DFT results

Crystal; Space group; Case; Functional; Remark; Result
Fe2MnGeN; I4/mcm; -; DFT (r2SCAN); "not the ground state; doubtful"; E_f -0.1 eV per atom
intermetallic Ta6Ru7; R-3m; -; r²SCAN+SOC; -; density of states within about 0.4 eV of the Fermi energy 1.082 states/eV per atom
scandium sesquisulfide; -; Bi_S (3-fold site) in a sheet, 1 out of 21; DFT (PBEsol); -; ΔE_sub 3.7 eV
intermetallic W2Mo2Co; Cm; -; DFT (r2SCAN); -; "lattice parameter a 9.792 angstrom; b 3.130 angstrom; length of lattice vector c 6.923 angstrom; ρ 13.69 g/cm^3; average nearest-neighbor distance 2.657 angstrom; ∠(a, c) of the conventional cell 135.0 °"
intermetallic LaScNi4; F-43m; -; r²SCAN+rVV10; -; density of states within about 0.4 eV of the Fermi energy 0.645 states/eV per atom
VMo; P4/nmm; -; DFT (LDA); -; "density of states within about 0.2 eV of the Fermi energy 0.729 states/eV per atom; average electron speed at the Fermi level 5.747 10⁵ m/s"
intermetallic Rh2InSn; I4/mmm; -; MACE-MPA-0 (machine-learned potential); doubtful: it relaxed to a cell whose proportions differ from the given one's by over 8%; E_f -0.4 eV per atom
Rb2OsO2F4; C2/m; neutral Os vacancy, 36-atom cell; DFT (r2SCAN); doubtful: the moment doesn't fit the electron count, so bands are partly filled on this k-mesh; "total spin magnetic moment of the cell 1.157 Bohr magnetons; highest spin moment of any atom 0.338 Bohr magnetons"
intermetallic MnCo2NiPt4; Fmm2; -; DFT (PBEsol); -; "density of states within about 0.4 eV of the Fermi energy 1.121 states/eV per atom; spin polarization near the Fermi level -36.36 %; highest spin moment of any atom 3.436 Bohr magnetons; energy relative to the composition-weighted average of MnCo2Ni5 and MnCo2Pt5 in their Fmm2 forms -34.26 meV per atom"
ZrTiSe4; C2/m; -; r²SCAN+D3(BJ); -; "lattice parameter a 13.74 angstrom; b 3.670 angstrom; length of lattice vector c 6.359 angstrom"
intermetallic Ta2Mo; P4/nmm; -; DFT (PBEsol); -; E_f -0.1 eV per atom
intermetallic Mg4Pt2InAl; P-6m2; Zn_In, 1 out of 4; TM; doubtful; density of states within about 0.4 eV of the Fermi energy 0.325 states/eV per atom
CaRuP; P4/nmm; (100) surface, 12.1 Å film; DFT (r2SCAN); -; E_vac − EF 3.0 eV
intermetallic Zr2TiAl3; P63/mmc; -; DFT (PBEsol); -; "density of states within about 0.4 eV of the Fermi energy 0.947 states/eV per atom; shear modulus (VRH average) 65.34 GPa; isotropic Young's modulus in the Voigt–Reuss–Hill (VRH) scheme 164.8 GPa; C11 204.8 GPa; C12 58.72 GPa; C13 76.76 GPa"
cadmium zinc sulfide (CdZnS2); Pmn21; (110) surface, d_slab = 10.2 Å; hybrid DFT (HSE06); -; ionisation energy 6.6 eV
intermetallic MgYScAl; F-43m; (110) surface, d_slab = 5.0 Å; DFT (r2SCAN); -; E_vac − EF 3.5 eV